First-principles data

HSEsol predicts that AuSnSb [P3m1] has a density of states within about 0.2 eV of the Fermi level of 0.370 states/eV per atom and a mean Fermi velocity of 12.95 10⁵ m/s.
DFT-HSE06 gives trigonal BaLaNi2As2 [P-3m1] a density of states within about 0.2 eV of the Fermi level of 0.250 states/eV per atom.
DFT-HSE06 gives trigonal In2GaPBi2 [P3m1] a density of states within about 0.2 eV of the Fermi level of 0.061 states/eV per atom.
DFT-PBEsol gives In [Pm-3n] a density of states within about 0.2 eV of the Fermi level of 0.460 states/eV per atom.